Crystal  Functional  Remark  d<sub>min</sub>(adatom–F) at the lowest-energy adsorption site [Å]  Height above the topmost atom of the clean surface at the most stable adsorption site [Å]  Absolute Hirshfeld spin moment of the adatom at its most stable site [μB]
isolated Cu adatom on F-passivated Si(111) with one F per top-layer Si atom  r2SCAN+rVV10  the adatom is metastable, as it's lower once it enters or rearranges the surface; may depend on the cell and k-mesh; an idealized termination  2.20  -0.09  0.02